First-principles data

According to DFT (LDA), the (11-20) surface plane of RbAlSbH (space group R3m, No. 160) (t_film = 4.4 Å) has a conduction band minimum below the vacuum level of 2.2 eV. At the MS1 level, the (001) surface plane of Sn2Se3 (space group Pnma, No. 62) (t_film = 14.3 Å) shows a conduction band minimum below the vacuum level of 4.6 eV. According to DFT (LDA), a freestanding sheet of In3Ga3S2Te4 (space group Cm, No. 8) (N = 3 layers) has a conduction band minimum below the vacuum level of 4.2 eV. According to rev-vdW-DF2, a freestanding sheet of HfZr2TiS8 (space group P2, No. 3) (1 layer thick) has a conduction band minimum below the vacuum level of 5.7 eV. According to HSE12s, the (11-20) surface plane of CsRbHCl (space group R3m, No. 160) (t_film = 6.8 Å) has a conduction band minimum below the vacuum level of 0.9 eV. At the DFT-r2SCAN level, the (11-20) surface plane of Zn4SSe3 (space group P3m1, No. 156) (t_film = 5.9 Å) shows a conduction band minimum below the vacuum level of 3.3 eV. According to vdW-DF-cx, the (110) surface of BaCaHgBi2 (space group Cmc21) (9.4 Å film) has a conduction band minimum below the vacuum level of 3.5 eV. At the r2SCAN+rVV10 level, v_H⁰ in a sheet of YHBrI (36-atom host supercell) (remark: doubtful) shows a conduction band minimum below the vacuum level of 3.3 eV.